First-principles data

compound & case & method & remark & Li magnetic moment (Hirshfeld) [μ_B] & total magnetization [μ_B] \\
\hline
lithium adatom on freestanding polycrystalline-type graphene with a 21.8° tilt grain boundary of pentagon-heptagon (5-7) dislocations & adatom at its binding site & r2SCAN+rVV10 & the spin state depends on the k-mesh & 0.00 & 0.54 \\